{"formula": "α-cristobalite SiO2(101) with 4.9 Si-CH3 per nm²", "case": "band of the rock of CH3 bonded to Si (mixed with the motion of the slab's own bonds; 16 modes per cell), 1.6 nm² cell", "xc": "PBEsol", "remark": "such values missed their lab check in r2SCAN+rVV10; less sure, as it couples to atoms that were held", "intensity-weighted average harmonic wavenumber [1/cm]": 775}
{"formula": "clean p(2×2)-reconstructed Si(100) surface with asymmetric dimers", "case": "band of the symmetric C-H stretch of CH3 bonded to Si (3 modes per cell) at the reacting site after the step SiMe3Cl → SiMe3* + Cl*, 1.2 nm² cell", "xc": "rev-vdW-DF2", "remark": "the product may have lower forms", "intensity-weighted average harmonic wavenumber [1/cm]": 2919}
{"formula": "β-Si3N4(0001) with 6.0 NH2 and 6.0 NH per nm²", "case": "band of the antisymmetric deformation of CH3 bonded to Si (2 modes per cell) at the reacting site after the step N-H* + SiMe2(NMe2)2 → N-SiMe(NMe2)2* + CH4, 1.5 nm² cell", "xc": "r2SCAN+rVV10", "remark": "such values missed their lab check in r2SCAN+rVV10; the product may have lower forms", "intensity-weighted average harmonic wavenumber [1/cm]": 1453, "harmonic wavenumber with deuterium substituted for hydrogen [1/cm]": 1049}